Calculated properties

Within r²SCAN+D3(BJ)-ATM, Ag2GeTe3(010) surface (space group Cmc21) (7.6 Å thick) is found to have an ionization potential of 5.27 eV.

Within revTPSS, Ba2HfO4(001) surface (space group I4/mmm) (6.7 Å thick) is found to have an ionization potential of 3.66 eV.